Computed values

| Crystal | Case | Theory | Remark | Quadrupole coupling C_Q of ¹¹⁵In [MHz] |
|---|---|---|---|---|
| melt-quenched amorphous InGaZnO4 (quench rate 3 K/ps) | In atom (bonded to 6 O; 2.74 Å from the defect) at interstitial H (charge +1; as a hydroxyl; nearest metals Zn at 2.3 Å, In at 2.7 Å, In at 2.7 Å, In at 2.8 Å and Zn at 3.0 Å) | HSE06 on r²SCAN geometries | such values missed their lab check, which had only other elements; a learned potential made the glass | 131 |